Simulation summary

[DFT-r2SCAN] tetragonal ordered Sn0.5Ge0.25Si0.25 (P-4m2): computed widest gap in the density of states around EF = 0.268 eV, computed HOMO-LUMO gap = 0.268 eV
[DFT-r2SCAN] monoclinic ordered Ge1.5Si1.5N4 (C2), Sb_Ge defect (site 1 of 2), 1 in 6: computed widest gap in the density of states around EF = 1.730 eV, computed HOMO-LUMO gap = 0.000 eV
[DFT-r2SCAN] monoclinic SnSi2 (Cm), C_Sn defect (site 1 of 4), 8.33% C: computed widest gap in the density of states around EF = 0.280 eV, computed HOMO-LUMO gap = 0.280 eV
[DFT-HSE06] orthorhombic ZnHgMg2O4 (Amm2), Zn_Hg⁰ defect, 32-atom cell: computed widest gap in the density of states around EF = 2.273 eV, computed HOMO-LUMO gap = 2.273 eV
[DFT-PBEsol] trigonal Zn3CdS2Se2 (P3m1), In_Zn defect (site 1 of 3), 8.33% In: computed widest gap in the density of states around EF = 0.505 eV, computed HOMO-LUMO gap = 0.000 eV
[optB86b-vdW] defect chalcopyrite cadmium gallium selenide (I-4), under +3% of biaxial strain in the (001) plane: computed widest gap in the density of states around EF = 1.377 eV, computed HOMO-LUMO gap = 1.377 eV; vs experiment: unstrained CdGa2Se4 (I-4): band gap 2.43 eV (single crystal, photoelectric measurements)
[PBE0@PBE] trigonal ordered CdS0.75Se0.25 (P3m1): computed widest gap in the density of states around EF = 2.387 eV, computed HOMO-LUMO gap = 2.387 eV
[r2SCAN0] hexagonal AlInO3 (P63/mmc), O_i⁰ defect, 30-atom cell: computed widest gap in the density of states around EF = 5.376 eV, computed HOMO-LUMO gap = 5.376 eV